DFT results

With PBEsol+D3, we obtain for a (11-20) film of CdInSbSe (ca. 9 Å thick, in the ordered crystal's own setting, outermost Sb sites occupied by Bi) an ionization potential of 4.83 eV.